Simulation summary

| formula | space group | system | theory | result |
|---|---|---|---|---|
| cubic MgPtIn | F-43m | (110) slab, 11.1 Å thick layer | r2SCAN+SOC | work function Φ 4.06 eV |
| monoclinic Sn7Ge3Si4 | Cm | Al atom occupying a Sn lattice site (site 3 of 7), site fraction 1/21 | DFT-r2SCAN | lattice parameter a 7.359 Å; lattice constant b 4.245 Å; length of lattice vector c 24.90 Å; avg. dopant–NN distance (4 neighbors) 2.577 Å; ΔV_atom/V_atom -1.192 % |
| monoclinic MgSnGe2O6 | C2/c | (001) slab, 8.0 Å thick layer | r2SCAN+rVV10 | γ_surf 1.02 J/m2 |
| double perovskite strontium copper tungstate | - | (100) slab, 10.7 Å thick layer | DFT-r2SCAN | mean NN distance 1.978 Å; height difference between the highest and lowest nuclei in the film 10.96 Å; shortest interatomic distance 1.750 Å |